Task: estimate the PBE0-D3(BJ) on r2SCAN+rVV10 geometries result for the reaction Si-O + HBr → Si-Br + H-O of one molecule with one Si-O bond in non-crystalline La2Si2O7 (at one 1.61 Å bond chosen for a low-energy saddle point, where the Si under attack has 4 O neighbours and the leaving O has 1 Si and 2 La, its other bonds lying at 97° and 113° to this one) (remark: a learned potential made the glass).
Answer: calculated Eg(Γ) before the molecule arrives 6.96 eV

Task: estimate the r2SCAN+rVV10 result for the reaction Ge-S + NH3 → Ge-NH2 + H-S of one molecule with one Ge-S bond in non-crystalline GeS2 (representative scissile bond of 2.23 Å, attacked Ge center 4-fold coordinated by S, departing S 2-fold by Ge with a bond angle of 109°) (remark: a learned potential made the glass).
Answer: calculated Eg(Γ) before the molecule arrives 1.50 eV, calculated cell bandgap at the Γ point with the molecule adjacent, prior to reaction 1.55 eV and calculated Eg(Γ) of the product cell 1.73 eV

Task: estimate the PBE0-D3(BJ) on r2SCAN+rVV10 geometries result for the reaction Ga-O + H2O → Ga-OH + H-O of one molecule with one Ga-O bond in amorphous InGaZnO4 (at one 1.84 Å bond picked as typical, with the attacked Ga bonded to 4 O, and the leaving O to 2 Ga and 1 Zn at angles of 118° and 122° to the bond) (remark: a learned potential made the glass).
Answer: calculated Eg(Γ) before the molecule arrives 3.24 eV and calculated cell bandgap at the Γ point with the molecule adjacent, prior to reaction 3.19 eV

Task: estimate the PBE0-D3(BJ) on r2SCAN+rVV10 geometries result for the reaction Si-N + HBr → Si-Br + H-N of one molecule with one Si-N bond in non-crystalline Hf2Si2O5N2 (at one 1.75 Å bond picked for a low transition state and as typical, with the attacked Si bonded to 2 O and 2 N, and the leaving N to 3 Si at angles of 110° and 120° to the bond) (remark: a learned potential made the glass).
Answer: calculated Eg(Γ) before the molecule arrives 4.96 eV and calculated cell bandgap at the Γ point with the molecule adjacent, prior to reaction 4.93 eV

Q: What does r2SCAN+rVV10 give for the reaction Ge-Ge + HCl → Ge-Cl + H-Ge of one molecule with one Ge-Ge bond in amorphous GeSe (at one 2.58 Å bond picked for a low transition state, with the attacked Ge bonded to 3 Se and 1 Ge, and the leaving Ge to 1 Se and 2 Ge at angles of 93° and 97° to the bond) (remark: a learned potential made the glass; the attacked bond doesn't fully break)?
A: The calculated zone-centre energy gap of the cell at the reaction's saddle point is 0.92 eV and the calculated Eg(Γ) of the product cell is 0.98 eV.

Task: estimate the r2SCAN+rVV10 result for the reaction Zr-O + CH3OH → Zr-OCH3 + H-O of one molecule with one Zr-O bond in non-crystalline ZrO2 (one bond selected for low ETS, r = 2.01 Å, CN(attacked Zr) = 7 O, CN(leaving O) = 2 Zr, θ(Zr–O–Zr) = 150°) (remark: a learned potential made the glass; the molecule falls apart with no barrier).
Answer: calculated Eg(Γ) of the product cell 4.08 eV

Q: What does PBE0-D3(BJ) on r2SCAN+rVV10 geometries give for the reaction Si-O + HBr → Si-Br + H-O of one molecule with one Si-O bond in standard-density a-SiO2 network prepared by the bond-switch technique (representative scissile bond of 1.6 Å, attacked Si center 4-fold coordinated by O, departing O 2-fold by Si with a bond angle of 155°) (remark: the glass is a bond-switching model)?
A: The calculated Eg(Γ) before the molecule arrives is 8.31 eV and the calculated cell bandgap at the Γ point with the molecule adjacent, prior to reaction is 7.30 eV.

Task: estimate the PBE0-D3(BJ) on r2SCAN+rVV10 geometries result for the reaction Ge-Se + HBr → Ge-Br + H-Se of one molecule with one Ge-Se bond in amorphous GeSe2 (at one 2.51 Å bond picked as typical, with the attacked Ge bonded to 3 Se and 1 Ge, and the leaving Se to 3 Ge at angles of 105° and 111° to the bond) (remark: a learned potential made the glass; the highest of 2 saddles; a higher saddle may lie on the way).
Answer: calculated zone-centre energy gap of the cell at the reaction's saddle point 2.28 eV

Task: estimate the PBE0-D3(BJ) on r2SCAN+rVV10 geometries result for the reaction Sn-O + HBr → Sn-Br + H-O of one molecule with one Sn-O bond in amorphous SnO2 (at one 1.98 Å bond picked for a low product, with the attacked Sn bonded to 6 O, and the leaving O to 2 Sn at an angle of 125° to the bond) (remark: a learned potential made the glass; the molecule falls apart with no barrier).
Answer: calculated Eg(Γ) of the product cell 2.80 eV

Q: What does PBE0-D3(BJ) on r2SCAN+rVV10 geometries give for the reaction P=O + H2 → P(H)-OH of one molecule with one P=O bond in borophosphosilicate glass with three B and two P to 14 Si (modelled as Si28B6P4O75) (at one 1.46 Å bond picked as typical, with the attacked P bonded to 4 O, and the double bond's O to 1 P) (remark: the glass is a bond-switching model)?
A: The calculated Eg(Γ) before the molecule arrives is 7.73 eV, the calculated cell bandgap at the Γ point with the molecule adjacent, prior to reaction is 7.78 eV, the calculated zone-centre energy gap of the cell at the reaction's saddle point is 6.33 eV and the calculated Eg(Γ) of the product cell is 7.73 eV.

Task: estimate the PBE0-D3(BJ) on r2SCAN+rVV10 geometries result for the reaction Nb-O + NH3 → Nb-NH2 + H-O of one molecule with one Nb-O bond in amorphous Nb2O5 (at one 2 Å bond picked as typical, with the attacked Nb bonded to 6 O, and the leaving O to 2 Nb at an angle of 148° to the bond) (remark: a learned potential made the glass).
Answer: calculated Eg(Γ) before the molecule arrives 4.87 eV and calculated cell bandgap at the Γ point with the molecule adjacent, prior to reaction 4.90 eV

Task: estimate the PBE0-D3(BJ) on r2SCAN+rVV10 geometries result for the reaction Zn-O + NH3 → Zn-NH2 + H-O of one molecule with one Zn-O bond in non-crystalline ZnSnO3 (at one 1.92 Å bond chosen for a low-energy saddle point, where the Zn under attack has 4 O neighbours and the leaving O has 2 Zn and 1 Sn, its other bonds lying at 123° and 125° to this one) (remark: a learned potential made the glass).
Answer: calculated Eg(Γ) before the molecule arrives 3.16 eV and calculated cell bandgap at the Γ point with the molecule adjacent, prior to reaction 3.19 eV